Computed values

Task: estimate the DFT (r2SCAN) result for ScMgRh5P2 (P4/mmm).
Answer: formation energy -0.83 eV/atom

Q: What does r2SCAN+U give for triclinic Pr4V5Si4O22 (P-1)?
A: The formation energy is -3.16 eV/atom.

Q: What does DFT (r2SCAN) give for monoclinic Rb2MnSc2S6 (C2/m)?
A: The formation energy is -1.65 eV/atom.

Task: estimate the DFT (r2SCAN) result for AgAuZn5 (P4/mmm).
Answer: formation energy -0.06 eV/atom

Q: What does DFT (r2SCAN) give for monoclinic Lu(OH)Se (P2_1/m)?
A: The formation energy is -2.12 eV/atom.

Q: What does r2SCAN+rVV10 give for rhombohedral silver gallium telluride (R3m)?
A: The formation energy is -0.20 eV/atom.
In the lab, AgGaTe2 (I-42d) shows a formation enthalpy of -140.2 kJ/mol, or -0.3633 eV/atom.

Q: What does DFT (r2SCAN) give for GdNiIn2 (Cmcm)?
A: The formation energy is -0.51 eV/atom.

Q: What does DFT (r2SCAN) give for orthorhombic Pt2Sb (Aea2)?
A: The formation energy is -0.33 eV/atom.

Q: What does DFT (r2SCAN) give for monoclinic ScAg2Au8 (C2/m)?
A: The formation energy is -0.29 eV/atom.

Task: estimate the r2SCAN+rVV10 result for monoclinic C5H4N2O4Zn (P2_1/c).
Answer: formation energy -0.65 eV/atom

Q: What does r2SCAN+rVV10 give for orthorhombic KAg3Cl6 (Cmmm)?
A: The formation energy is -0.95 eV/atom.

Task: estimate the DFT (r2SCAN) result for rhombohedral YMn4Se8 (R-3m).
Answer: formation energy -0.97 eV/atom

Task: estimate the DFT (r2SCAN) result for monoclinic LaAl3AmO7 (P2_1).
Answer: formation energy -3.36 eV/atom

Task: estimate the r2SCAN+rVV10 result for monoclinic K3Tb2DySe6 (C2/m).
Answer: formation energy -2.06 eV/atom

Task: estimate the r2SCAN+rVV10 result for triclinic C18H26K2N2O4S4 (P-1).
Answer: formation energy -0.33 eV/atom

Task: estimate the DFT (r2SCAN) result for monoclinic Li2NpS3 (C2/m).
Answer: formation energy -1.72 eV/atom

Q: What does r2SCAN+rVV10 give for tetragonal CaAg2SnS4 (I-42m)?
A: The formation energy is -0.79 eV/atom.

Task: estimate the DFT (r2SCAN) result for tetragonal SrIr2Sn2 (I4/mmm).
Answer: formation energy -0.46 eV/atom

Q: What does r2SCAN+rVV10 give for triclinic C20H18Br4Cl2I2N2O2 (P-1)?
A: The formation energy is -0.10 eV/atom.

Q: What does r2SCAN+rVV10 give for monoclinic K3La2CeTe6 (C2/m)?
A: The formation energy is -1.72 eV/atom.

Q: What does DFT (r2SCAN) give for hexagonal HfTiInC (P-6m2)?
A: The formation energy is -0.78 eV/atom.

Task: estimate the DFT (r2SCAN) result for TiNbMo6 (Amm2).
Answer: formation energy -0.10 eV/atom

Task: estimate the DFT (r2SCAN) result for tetragonal Rh4AuZn5 (P4/mmm).
Answer: formation energy -0.42 eV/atom

Q: What does r2SCAN+rVV10 give for monoclinic GdBrCl2 (C2/m)?
A: The formation energy is -2.45 eV/atom.